1. wurtzite GaN with Sr on 8.33% of the cation sites and Ti on 8.33% of the cation sites, stress-free, one quasi-random Ga40Sr4Ti4N48 cell: r2SCAN+rVV10 cell volume normalised by the number of cation sites 23.99 Å3, c/a ratio 1.610, mean dimensionless internal parameter, u 0.3799
2. YRu₂Si₂ [I4/mmm]: RPBE + Boltzmann transport (remark: the same calculation in r2SCAN missed its lab check) a-axis phonon-limited resistivity at 373 K 26.2 μΩ-cm, phonon-limited electrical resistivity along c at 373 K 15.3 μΩ-cm, ρph,avg at 373 K (average over directions) 21.2 μΩ-cm
3. La-substituted wurtzite GaN (33.3% cation-site substitution), film orientation (0001), 0% biaxial strain, Ga₃₂La₁₆N₄₈ simulation cell, one quasi-random structure: PBEsol (remark: not checked against measurements) a lattice parameter 3.431 Å, c 5.507 Å
4. asymmetric CSL boundary of fcc Cu with an N interstitial, Σ75, 52.2°, (3 -4 0)/(2 -11 10), stability rank 47 (of 90 sites, from the most stable down) by ML interatomic potential, 1.04 solute atoms per nm² of area: PBEsol + Landauer transport (remark: the same calculation in r2SCAN missed its lab check on pure metals' clean boundaries; may depend on the cell's size) solute-induced increase in specific grain boundary resistance 0.117 fΩ m², RA 0.313 fΩ m², mean reflection coefficient for electrons 26.8 %, G/A (Landauer) 0.8562 ×10¹⁵ S/m²
5. CH₂OH adsorbed on CoSi₂(110) exposing both Co and Si atoms: rev-vdW-DF2 shortest C-Si distance (adsorbate C, surface Si) 1.93 Å, shortest O-Si distance (adsorbate O, surface Si) 1.96 Å, r(C–H) within the adsorbate 1.10 Å, r(C–O) within the adsorbate 1.49 Å, r(O–H) within the adsorbate 1.00 Å
6. removal of a neutral SiH₃ fragment from Sb(SiH₃)₂⁺ in vacuum to leave Sb(SiH₃)⁺: ωB97M-V//ωB97X-D3(BJ) (remark: not checked against measurements) D(0 K) 2.62 eV
7. orthorhombic (Pca2_1) Hf₀.₅Zr₀.₅O₂(001) ferroelectric capacitor with W(110) electrodes at zero bias, 8 cation planes thick, ordered alloy, bcc W strained to fit the film, abrupt single-domain model, polarization counted from cubic fluorite, with Al in place of all the outermost cations and 1/2 O removed for each outermost cation at its top interface, polarized away from the top interface, planes counted from the interface that the polarization points away from: r2SCAN+rVV10 (remark: not checked against measurements) electronic density of states D(EF) in cation layer 7 0.0093 per eV per cation, electronic density of states D(EF) in cation layer 8 0.23 per eV per cation
8. HfZrO₄ [P2₁], silicon-on-zirconium substitution, chemically ordered alloy: r²SCAN (remark: this charge state isn't settled) Q_Bader(Si), q = +2 3.29 e
9. Si₂O≡Si• centre near the interface of SiO₂ on Si₀.₇₅Ge₀.₂₅(001) pseudomorphically strained to Si, 0.7 Å into the Si0.75Ge0.25 from interface 2, total charge 0, reaction: Si-H → bare Si + H in a nearby bond: RPBE (remark: one path at one site in one model; the same calculation in HSE06 missed its lab check) forward activation energy 2.65 eV, reverse reaction barrier 0.68 eV, energy difference between final and initial states, E_f − Ei 1.97 eV
10. α-Si₃N₄, magnesium interstitial: r2SCAN with HSE06 band edges (remark: a lower state may be missing) 0–0 transition energy for hole capture starting from charge state 0 4.38 eV, lattice reorganization energy λ (h⁺ capture, initial q = 0) 1.98 eV, mean energy of the phonons coupled to hole capture by a centre of charge 0 71 meV, lower bound on the HR factor for hole capture at charge 0 27.8, classical activation energy for non-radiative capture of a hole by the defect with charge 0 0.72 eV, spectral width of the emission at room temperature (h⁺ capture, initial q = 0) 0.94 eV
11. free-standing wurtzite (P6_3mc) GaN(0001) slab with 6 cation layers, 2×2 periodicity, ion pairs adsorbed at 3 per 35 Å², OH⁻ on the positive side and H⁺ on the negative side: r2SCAN+rVV10 (remark: not checked against measurements; sensitive to the arrangement of H; the k-mesh can miss a band edge) electron affinity of the P+ face measured from the bulk EC 4.70 eV, electron affinity of the P− face measured from the bulk EC 1.99 eV
12. free pair of neutral calcium and barium atoms, state: lowest found, energy reference: free atoms: scalar-relativistic Hartree-Fock (remark: not checked against measurements; the basis may hold a barely bound electron too tightly) potential energy of interaction with the atoms 0.6 Å apart 1067.4 eV